First-principles data

| crystal | symmetry | system | theory | remark | log₁₀ solubility of S (S/host atomic ratio) at 100 °C | log₁₀ solubility of S (S/host atomic ratio) at 400 °C | log₁₀ solubility of S (S/host atomic ratio) at 800 °C |
|---|---|---|---|---|---|---|---|
| cubic tantalum(IV) carbide | Fm-3m, no. 225 | point defect S_i, S on the C site with the host atom pushed off it, p(H2S) = p(H2) = 1 bar, assuming no compound formation | PBEsol on rescaled r2SCAN geometries | not checked against measurements; the small cell strains the interstitial, raising its energy | -99.0 | -55.8 | -35.7 |
| hexagonal cobalt metal | P6_3/mmc, no. 194 | point defect S_i, ferromagnetic host, exposed to H2S and H2 at 1 bar each, provided no compound precipitates | r2SCAN on rescaled RPBE geometries | not checked against measurements; this functional tends to overestimate metals' moments | -41.7 | -24.0 | -15.7 |
| hexagonal elemental ruthenium | P6_3/mmc, no. 194 | point defect S_i, in 1 bar H2S + 1 bar H2, provided no compound precipitates | PBEsol on rescaled r2SCAN geometries | not checked against measurements; the small cell strains the interstitial, raising its energy | -58.2 | -33.6 | -22.1 |
| tetragonal titanium trialuminide | I4/mmm, no. 139 | point defect S_i, p(S2) = 1 bar, compound formation neglected | PBEsol on rescaled r2SCAN geometries | not checked against measurements | -17.2 | -11.9 | -9.4 |
| trigonal Ni-Al compound Ni2Al3 | P-3m1, no. 164 | point defect S_i, S pushes one Ni aside and takes its lattice position, S2 atmosphere at 1 bar, barring compound formation | RPBE on rescaled r2SCAN geometries | not checked against measurements; the lowest interstitial has a host atom off its site, which may take a high barrier to reach; in the undisturbed crystal it would dissolve less, bind to vacancies more strongly and perhaps move faster | -15.7 | -10.7 | -8.3 |